Calculations on Mo(CO)6 adsorbed on a full inhibitor layer of pivalic acid (bound by tBuCOOH → C5H9O2* + ½ H2; 3.9 per nm²), less one molecule per cell, on bare (100) face of TiN (lateral cell area: 1.78 nm²) with r²SCAN+rVV10 (remark: its electronic state is in doubt) yield a shortest distance from the molecule's O to an inhibitor's H of 2.48 Å, a height of the precursor's Mo above the undisturbed layer's top heavy atom of 2.7 Å and a net Bader charge of the adsorbed molecule of -0.04 e.